1. the reaction Ni(tmeda)Cl2* + Al(C2H5)3* → Ni(tmeda)Cl* + Al(C2H5)3Cl* on Al-terminated Ni2Al3(10-11), tmeda: tetramethylethylenediamine: harmonic transition-state theory on rev-vdW-DF2 (remark: this method missed its lab check on barriers; only an estimate, as no saddle converged; a reactant or product has no intact minimum) log10 of the reverse reaction rate per site in s⁻¹ at unit coverages and 300 °C 3.5
2. the reaction Si3H8* → SiH3SiH2SiH2* + H* on Co/Si-terminated CoSi(100) precovered with 1.9 (EtCp) per nm², 1.56 nm² cell: harmonic transition-state theory on rev-vdW-DF2 (remark: this method missed its lab check on clean surfaces' barriers; the barrier may be too low, as DFT didn't follow the whole path) log10 of the reverse reaction rate per site in s⁻¹ at unit coverages and 300 °C 4.3, log10 of the reactive sticking coefficient at 300 °C, neglecting site blocking by the layer 0.0
3. reaction SiH3CH3* → CH3* + SiH3* on Ni-terminated δ-Ni2Si(100) (axes b < a < c) precovered with 2.9 PF3 per nm², periodic surface cell of 1.05 square nanometres: harmonic transition-state theory on optB88-vdW//rev-vdW-DF2 (remark: the same calculation in rev-vdW-DF2 missed its lab check on clean surfaces' barriers; the layer rearranges into a higher form than its reference, and a lower one may exist; the barrier may be too high, as the path starts above the reactants' lowest state) log10 of the reverse reaction rate per site in s⁻¹ at unit coverages and 300 °C 2.8
4. the reaction W(C6H6)2* → W(cyclo[CCHCHCHCHCH])(C6H6)* + H* on W(110): harmonic transition-state theory on optB88-vdW//rev-vdW-DF2 (remark: the same calculation in rev-vdW-DF2 missed its lab check on barriers; an adsorbate's ring lies on the surface, and has nearly left its metal) log10 of the reverse reaction rate per site in s⁻¹ at unit coverages and 300 °C -31.4
5. reaction Cu(hfac)(cod)* → Cu(cyclo[CCH2CH2CHCHCH2CH2CH])(hfac)* + H* on Al-terminated θ-CuAl2(001), cod: 1,5-cyclooctadiene, hfac: hexafluoroacetylacetonate: harmonic transition-state theory on r2SCAN+rVV10//rev-vdW-DF2 (remark: the same calculation in rev-vdW-DF2 missed its lab check on barriers; the surface itself rearranges; a lower path, on which other bonds change too, may exist; it probably has a faster way to split) log10 of the reverse reaction rate per site in s⁻¹ at unit coverages and 300 °C -2.9
6. reaction Co(Cp)* + O* → Co(cyclo[CCHCHCHCH])* + OH* on Co(0001): harmonic transition-state theory on rev-vdW-DF2 (remark: this method missed its lab check on barriers; an adsorbate's ring lies on the surface, and has nearly left its metal) log10 of the reverse reaction rate per site in s⁻¹ at unit coverages and 300 °C 4.4
7. the reaction SiH3CH3* → CH3* + SiH3* on Si-terminated C54-TiSi2(111) precovered with 5.9 I per nm², 1.36 nm² cell: harmonic transition-state theory on RPBE//rev-vdW-DF2 (remark: the surface itself rearranges; the layer has a lower arrangement that the search missed; DFT didn't follow the whole path) log10 of the reverse reaction rate per site in s⁻¹ at unit coverages and 300 °C -1.3
8. surface step Si3H8* → SiH3SiH2* + SiH3* on Si-terminated tetragonal MoSi2(112) with a preadsorbed I coverage of 5.6 nm⁻², periodic surface cell of 1.24 square nanometres: harmonic transition-state theory on optB88-vdW//rev-vdW-DF2 (remark: the same calculation in rev-vdW-DF2 missed its lab check on clean surfaces' barriers; the surface itself rearranges; the layer rearranges into a higher form than its reference, and a lower one may exist; the barrier may be far too high, as the path may not begin at the reactant's lowest pose; the search may have missed a lower arrangement of the layer; only an estimate, as no saddle converged) log10 of the reverse reaction rate per site in s⁻¹ at unit coverages and 300 °C -7.6
9. decomposition of surface-bound SiH3 to surface-bound SiH2 and H on Si-terminated IrSi(011) (b < a < c) bearing an Si precoverage of 15.3 per nm², periodic surface cell of 1.57 square nanometres: harmonic transition-state theory on optB88-vdW//rev-vdW-DF2 (remark: the same calculation in rev-vdW-DF2 missed its lab check on clean surfaces' barriers; the surface itself rearranges; the layer is metastable) log10 of the reverse reaction rate per site in s⁻¹ at unit coverages and 300 °C -0.6
10. reaction IrO(MeCp)* → Ir(MeCp)* + O* on Ir(100): harmonic transition-state theory on rev-vdW-DF2 (remark: this method missed its lab check on barriers) log10 of the reverse reaction rate per site in s⁻¹ at unit coverages and 300 °C 3.5
11. HCHO* → HCO* + H* on Ru(0001) with 3.1 nm⁻² of preadsorbed N,N'-dimethylacetamidinate, 1.59 nm² cell, Me-amd: N,N'-dimethylacetamidinate: harmonic transition-state theory on RPBE//rev-vdW-DF2 (remark: an adsorbed state may be short-lived) log10 of the reverse reaction rate per site in s⁻¹ at unit coverages and 300 °C 11.5
12. SiH3CH3(ads) → SiH2CH3(ads) + H(ads) on TaSi2(10-12) (Si termination, I precoverage 6.5 nm⁻²), periodic surface cell of 1.53 square nanometres: harmonic transition-state theory on RPBE//rev-vdW-DF2 (remark: an adsorbed state may be short-lived; the surface itself rearranges; the barrier may be far too high, as the path may not begin at the reactant's lowest pose; the layer rearranges into a higher form than its reference, and a lower one may exist; the search may have missed a lower arrangement of the layer; the barrier may be far too high, as the top wasn't joined to the reactant; getting through the layer probably has a higher barrier; no saddle, as the path falls straight to the products) log10 of the reverse reaction rate per site in s⁻¹ at unit coverages and 300 °C 9.0
13. the reaction SiH3CH3* → CH3* + SiH3* on Si-terminated Mo3Si(110) precovered with 7.4 CH3 per nm², 1.35 nm² cell: harmonic transition-state theory on RPBE//rev-vdW-DF2 (remark: the layer rearranges into a lower form than its reference; the layer has a lower arrangement that the search missed; the layer rearranges into a higher form than its reference, and a lower one may exist) log10 of the reverse reaction rate per site in s⁻¹ at unit coverages and 300 °C 9.9
14. the reaction cyclo[C(CH2CH3)CH2CH2CH2CH2]* → cyclo[C(CH2CH3)CH2CH2CH2CH]* + H* on Al/Ru-terminated RuAl(110): harmonic transition-state theory on RPBE//rev-vdW-DF2 log10 of the reverse reaction rate per site in s⁻¹ at unit coverages and 300 °C 7.8
15. bond-breaking step MoOCl4* → MoOCl3* + Cl* on chlorine-precovered molybdenum (110), 8.0 Cl nm⁻², periodic surface cell of 1.12 square nanometres: harmonic transition-state theory on r2SCAN+rVV10//rev-vdW-DF2 (remark: the same calculation in rev-vdW-DF2 missed its lab check on clean surfaces' barriers; the layer rearranges into a higher form than its reference, and a lower one may exist; only an estimate, as no saddle converged) log10 of the reverse reaction rate per site in s⁻¹ at unit coverages and 300 °C 10.6
16. bond cleavage in Al(CH3)2Cl* yielding Al(CH3)2* and Cl* on the Al/Ni-terminated (110) facet of NiAl decorated with Ni adatoms at 22.4 nm⁻², periodic surface cell of 0.94 square nanometres: harmonic transition-state theory on rev-vdW-DF2 (remark: this method missed its lab check on clean surfaces' barriers; an adsorbed state may be short-lived; the surface itself rearranges; the layer rearranges into a lower form than its reference; the layer rearranges into a higher form than its reference, and a lower one may exist) log10 of the reverse reaction rate per site in s⁻¹ at unit coverages and 300 °C 9.5
17. dissociation of adsorbed CH3CH(CH2)O into adsorbed CH3CHCH2 and O on the Si/Ti-terminated Ti5Si3(0001) surface: harmonic transition-state theory on r2SCAN+rVV10//rev-vdW-DF2 (remark: the same calculation in rev-vdW-DF2 missed its lab check on barriers; run without spin, with rev-vdW-DF2's change with spin added; the program warned about an electronic state; an adsorbed atom has sunk below the surface; no saddle, as the path falls straight to the products) log10 of the reverse reaction rate per site in s⁻¹ at unit coverages and 300 °C -10.6
18. reaction Rh(EtCp)(cod)* + O* → Rh(EtCp)* + cyclo[CH(O)CH2CH2CHCHCH2CH2CH]* on Rh(100), cod: 1,5-cyclooctadiene: harmonic transition-state theory on RPBE//rev-vdW-DF2 (remark: only an estimate, as no saddle converged) log10 of the reverse reaction rate per site in s⁻¹ at unit coverages and 300 °C -29.6